DFT results

The (001) surface of ScMnGe in I4/mmm (6.7 Å film) was studied in LDA, where its vacuum work function equals 3.5 eV.

Within HSE06, ordered AlP<sub>0.5</sub>As<sub>0.5</sub> in I-42d, #122 is found to have a formation energy per atom of -0.7 eV atom⁻¹.

A gallium atom occupying a tin lattice site (Ga<sub>Sn</sub>) in ordered Mg<sub>2</sub>Si<sub>0.25</sub>Sn<sub>0.75</sub> in Pm-3m, #221 (1 in 6) was studied in PBEsol, where its theoretical E<sub>LUMO</sub> − E<sub>HOMO</sub> equals 0.000 eV.

Within PBEsol+D3, the (100) surface of Ca2Au2Zn in P4/mbm (11.0 Å film) (remark: doubtful: it includes the strain energy of another functional's geometry) is found to have a surface energy γ of 1.3 J/m2.

RbKSc<sub>2</sub>As<sub>2</sub>O in I4mm, #107 was studied in SevenNet-l3i5 (machine-learned potential), where its elastic constant C<sub>44</sub> equals 11.16 GPa, its ν<sub>H</sub> equals 0.243, its polycrystalline longitudinal elastic wave velocity v<sub>l</sub> equals 4.119 km/s, its v<sub>t</sub> (polycrystal) equals 2.399 km/s and its Θ<sub>D</sub> (elastic) equals 274.0 K.

A neutral Ca vacancy in PbFCl-type CaHCl in P4/nmm (48-atom cell, from the pure elements) was studied in PET-OMat-S+D3(BJ) (machine-learned potential), where its E<sub>f</sub> equals 5.7 eV.

Within PBEsol, a lanthanum atom occupying a strontium lattice site (La<sub>Sr</sub>) in SrO<sub>2</sub> in Cmcm, #63 (1 in 12) is found to have a M<sub>tot</sub> per cell of 1 μB and a maximum atom-resolved spin moment of 0.467 μB.

a (001)-oriented rock-salt AgCl surface in Fm-3m, #225 (10.9 Å film) was studied in TPSS, where its CBM depth below vacuum equals 4.3 eV. Measurements on AgCl (Fm-3m) find an electron affinity of 3 eV.